Computed values

Within optB88-vdW//rev-vdW-DF2, Ru(CH$_2$CHCH$_2$) adsorbed on the Ru(0001) surface (remark: the same calculation in rev-vdW-DF2 missed its lab check) is found to have a formation energy relative to Ru(s), CH$_4$(g) and H$_2$(g) of 2.94 eV. Within optB88-vdW//rev-vdW-DF2, MoO(acac)2(OH) adsorbed on Mo(321) (acac: acetylacetonate) (remark: the same calculation in rev-vdW-DF2 missed its lab check) is found to have an E$_{form}$ using solid Mo and CH$_4$, H$_2$O and H$_2$ gases as references of 2.24 eV. N_O in a-InGaZnO$_4$ (at an O site originally bonded to Ga at 2.02 Å, In at 2.11 Å, In at 2.16 Å, In at 2.29 Å, Fermi level at the conduction band minimum, against ½N2 and ½O2) was studied in DD-PBE0 (remark: a learned potential made the glass; not checked against measurements, and a related check on crystals missed; a single hole may be bound too weakly; one site in one model), where its ΔE$_f$ (charge 0) equals 5.14 eV. Within RPBE//rev-vdW-DF2, Rh(cod) adsorbed on Rh(111) precovered with 4.0 N per nm² (1.01 nm² cell, cod: 1,5-cyclooctadiene) (remark: the same calculation in rev-vdW-DF2 missed its lab check on clean surfaces) is found to have a formation energy relative to Rh(s), CH$_4$(g) and H$_2$(g) of 8.72 eV and a ΔΔE_ads vs. clean surface (positive = weaker binding) of -0.32 eV. Within optB88-vdW//rev-vdW-DF2, CF$_3$C(O)CC(CF$_3$)O adsorbed on the Ir(111) surface (remark: the same calculation in rev-vdW-DF2 missed its lab check) is found to have an E$_{form}$ using H$_2$O, CH$_4$, HF and H$_2$ gases as references of 8.68 eV.